Relaxed structures from a DFT study of these cases, among others:
- the reaction HCl(g) → HCl(surface, split or whole) on hydroxylated rutile SnO2(110), with 4.7 terminal OH and 4.7 bridging OH per nm², after adsorbing 0.8 HCl per nm²
- the removal of one surface atom as H2O(g) on hydroxylated rutile SnO2(110), with 4.7 terminal OH and 4.7 bridging OH per nm², after adsorbing 0.8 HCl per nm²
- the reaction HCl(g) → HCl(surface, split or whole) on hydroxylated rutile SnO2(110), with 4.7 terminal OH and 4.7 bridging OH per nm², after adsorbing 1.6 HCl per nm²
- the removal of one surface atom as H2O(g) on hydroxylated rutile SnO2(110), with 4.7 terminal OH and 4.7 bridging OH per nm², after adsorbing 1.6 HCl per nm²
- the reaction HCl(g) → HCl(surface, split or whole) on hydroxylated rutile SnO2(110), with 4.7 terminal OH and 4.7 bridging OH per nm², after adsorbing 3.1 HCl per nm²
- the removal of one surface atom as H2O(g) on hydroxylated rutile SnO2(110), with 4.7 terminal OH and 4.7 bridging OH per nm², after adsorbing 3.1 HCl per nm²
- the reaction HCl(g) → HCl(surface, split or whole) on hydroxylated rutile SnO2(110), with 4.7 terminal OH and 4.7 bridging OH per nm², after adsorbing 4.7 HCl per nm²
- the removal of one surface atom as H2O(g) on hydroxylated rutile SnO2(110), with 4.7 terminal OH and 4.7 bridging OH per nm², after adsorbing 4.7 HCl per nm²

They can include metastable forms and reference structures, such as a clean host or a free molecule. Learned potentials proposed many of the starting structures, and made any amorphous part.

The surface at one coverage (Cl8H32O108Sn48), relaxed in r2SCAN+rVV10 with the first 90 atoms held:
196
Lattice="11.7086 0 0 4.0184 10.9974 0 0 0 34" pbc="T T F"
H 0.828 0.143 2.004
H 3.453 1.976 2.006
H 6.062 3.806 2
H 8.692 5.643 2.003
H 11.317 7.475 2.007
H 13.927 9.304 2.001
O 2.922 1.295 2.444
O 5.537 3.125 2.444
O 8.164 4.962 2.444
O 10.786 6.794 2.445
O 13.402 8.622 2.445
O 4.319 10.459 2.444
H 6.565 1.755 2.693
H 9.187 3.588 2.692
H 11.807 5.422 2.694
H 2.718 7.256 2.695
H 5.341 9.089 2.694
H 7.963 10.921 2.693
O 7.095 1.01 3.107
O 9.716 2.843 3.107
O 12.337 4.676 3.109
O 3.249 6.51 3.108
O 5.871 8.343 3.108
O 8.492 10.176 3.108
O 9.669 0.12 4.24
O 12.29 1.953 4.241
O 3.202 3.786 4.242
O 5.824 5.619 4.24
O 8.445 7.452 4.241
O 11.066 9.284 4.242
Sn 2.659 1.777 4.392
Sn 5.279 3.61 4.392
Sn 7.901 5.443 4.391
Sn 10.522 7.275 4.392
Sn 13.143 9.109 4.392
Sn 4.056 10.942 4.392
Sn 8.5 1.793 4.464
Sn 11.122 3.626 4.466
Sn 2.034 5.459 4.466
Sn 4.655 7.292 4.465
Sn 7.277 9.125 4.465
Sn 9.898 10.958 4.466
O 4.719 1.633 4.638
O 7.339 3.466 4.635
O 9.961 5.299 4.638
O 12.582 7.132 4.639
O 3.494 8.965 4.635
O 6.116 10.798 4.637
O 7.262 0.776 5.745
O 9.883 2.609 5.745
O 12.504 4.442 5.746
O 3.417 6.274 5.745
O 6.038 8.107 5.745
O 8.659 9.94 5.746
O 11.658 0.071 6.449
O 2.571 1.904 6.449
O 5.192 3.738 6.449
O 7.813 5.571 6.449
O 10.434 7.403 6.45
O 13.055 9.236 6.45
Sn 1.314 0.911 7.747
O 5.114 1.058 7.712
Sn 3.936 2.744 7.747
O 7.735 2.891 7.712
Sn 6.556 4.577 7.747
O 10.356 4.724 7.713
Sn 9.178 6.41 7.747
O 12.977 6.557 7.713
Sn 11.799 8.243 7.747
O 3.89 8.39 7.713
Sn 14.42 10.076 7.748
O 6.511 10.223 7.714
Sn 7.173 0.905 7.802
Sn 9.794 2.737 7.802
Sn 12.415 4.57 7.802
Sn 3.328 6.403 7.802
Sn 5.949 8.236 7.802
Sn 8.57 10.069 7.803
O 9.226 0.759 7.857
O 11.847 2.592 7.857
O 2.76 4.425 7.857
O 5.381 6.258 7.858
O 8.002 8.091 7.858
O 10.623 9.924 7.857
O 2.657 1.782 9.054
O 5.278 3.615 9.054
O 7.899 5.448 9.054
O 10.52 7.281 9.055
O 13.141 9.114 9.055
O 4.054 10.947 9.054
O 9.758 2.784 9.84
O 12.39 4.623 9.848
O 5.913 8.283 9.84
O 8.546 10.122 9.848
O 7.134 0.947 9.85
O 3.289 6.446 9.85
Sn 11.707 0.002 11.098
O 9.648 0.155 11.088
Sn 2.621 1.836 11.107
Sn 8.464 1.834 11.146
O 12.271 1.989 11.088
Sn 5.238 3.67 11.108
Sn 11.098 3.674 11.135
O 3.181 3.821 11.091
Sn 7.862 5.501 11.098
O 5.803 5.654 11.087
Sn 4.619 7.332 11.146
Sn 10.484 7.335 11.107
O 8.426 7.488 11.088
Sn 7.253 9.173 11.135
Sn 13.101 9.169 11.109
O 11.044 9.32 11.091
Sn 5.853 0.006 11.174
O 4.676 1.688 11.162
O 7.292 3.519 11.155
O 9.918 5.354 11.15
Sn 13.716 5.505 11.174
O 12.539 7.187 11.162
O 3.447 9.017 11.155
O 6.073 10.853 11.15
O 9.799 2.734 12.421
O 5.954 8.232 12.421
O 7.186 0.896 12.472
O 12.41 4.563 12.459
O 3.341 6.394 12.472
O 8.565 10.062 12.459
O 11.684 0.035 13.15
O 7.839 5.534 13.15
O 2.596 1.874 13.167
O 5.204 3.714 13.169
O 10.46 7.372 13.167
O 13.067 9.212 13.169
Sn 1.287 0.941 14.44
O 5.092 1.092 14.433
O 7.717 2.926 14.403
Sn 6.544 4.599 14.442
O 10.318 4.755 14.422
Sn 9.15 6.44 14.44
O 12.956 6.591 14.433
O 3.872 8.424 14.403
Sn 14.408 10.098 14.442
O 6.473 10.254 14.422
O 9.241 0.801 14.525
O 11.809 2.61 14.509
Sn 3.918 2.766 14.472
Sn 9.756 2.783 14.456
O 2.737 4.44 14.506
Sn 12.388 4.606 14.523
O 5.396 6.3 14.525
O 7.964 8.109 14.509
Sn 5.911 8.281 14.456
Sn 11.782 8.265 14.472
O 10.6 9.939 14.506
Sn 8.543 10.105 14.523
Sn 7.157 0.931 14.552
Sn 3.312 6.43 14.552
O 2.595 1.836 15.743
O 5.246 3.682 15.744
O 10.459 7.334 15.743
O 13.109 9.181 15.745
O 7.899 5.445 15.751
O 4.053 10.944 15.751
H 11.39 0.354 16.611
O 9.715 2.975 16.573
H 7.545 5.853 16.611
O 5.87 8.474 16.573
H 2.48 1.779 16.75
H 5.342 3.67 16.757
H 10.364 3.667 16.841
H 10.343 7.278 16.751
H 6.519 9.165 16.841
H 13.205 9.169 16.757
Cl 7.23 1.033 16.931
Cl 12.211 4.668 16.933
Cl 3.385 6.532 16.931
Cl 8.365 10.167 16.933
H 9.962 2.168 17.123
H 6.117 7.667 17.123
O 10.743 0.986 17.874
O 6.898 6.484 17.874
H 10.288 0.226 18.319
H 6.443 5.725 18.319
H 11.565 1.213 18.371
H 2.514 4.823 18.378
H 7.719 6.711 18.372
H 10.377 10.323 18.378
Cl 1.937 1.559 18.568
Cl 5.619 3.867 18.635
Cl 9.801 7.058 18.568
Cl 13.482 9.366 18.635
H 2.435 3.296 18.939
H 10.298 8.795 18.939
H 3.866 4.15 18.977
H 11.73 9.649 18.977
O 2.83 4.242 19.099
O 10.693 9.741 19.099
